Computed values

## Au<sub>2</sub>GaAsSe<sub>4</sub> (I-4)
hybrid DFT (HSE06) results
calculated band gap: 0.93 eV

## Ca<sub>3</sub>PbSe<sub>4</sub> (P4/mmm)
GLLB-SC results
electron band mass: 0.19 m_0